DFT results

## AlPd2Zr3 (P4/mmm), (1 0 1) slab, 11.7 Å film
optB88-vdW results
remark: doubtful: it includes the strain energy of another functional's geometry
surface energy: 1.92 J/m²

## IrCuS2 (P21/m), (1 1 0) slab, 12.2 Å film
vdW-DF2 results
remark: doubtful: it includes the strain energy of another functional's geometry
surface energy: 0.84 J/m²

## Cu2Ni (P-3m1), (10-10) slab, 10.8 Å film
HSE12s results
remark: doubtful: it includes the strain energy of another functional's geometry
surface energy: 1.61 J/m²

## MoWC (Pca21), (1 0 0) slab, 6.0 Å film
PET-MAD-S 1.6 (machine-learned potential) results
surface energy: 3.29 J/m²